SevenNet-l3i5 (machine-learned potential) predicts that the (010) surface of monoclinic HfO2 in P21/c (5.2 Å film) has a surface energy γ of 2.18 J m-2. LDA gives the Ag(111) surface in Fm-3m, no. 225 (7.2 Å thick film) a surface energy γ of 1.40 J m-2. Experiment gives Ag (Fm-3m) a mean surface energy of 1.14 J/m² (crystal-vapour). LDA (VWN) predicts that the ordered Ba0.5Sr0.5F2(11-20) surface in R-3m, no. 166 (6.4 Å thick film) (remark: doubtful: it includes the strain energy of another functional's geometry) has a surface energy γ of 0.59 J m-2. MACE-MPA-0 (machine-learned potential) gives the α-TiO(010) surface in C2/m, no. 12 (4.1 Å thick film) a surface energy γ of 0.93 J m-2. GGA-PBE predicts that the ScP(11-20) surface in P6_3/mmc, no. 194 (3.7 Å thick film) (remark: doubtful: it includes the strain energy of another functional's geometry) has a surface energy γ of 1.17 J m-2. LDA predicts that the Ru3Ni(110) surface in Cmc2_1, no. 36 (4.5 Å thick film) (remark: doubtful: it includes the strain energy of another functional's geometry) has a surface energy γ of 3.75 J m-2. GGA-PBE gives the Nb3Te4(0001) surface in P6_3/m, no. 176 (7.3 Å thick film) a surface energy γ of 0.78 J m-2. GGA-PBE predicts that the rock-salt CrTe(001) surface (14.3 Å thick film) has a surface energy γ of 0.33 J m-2.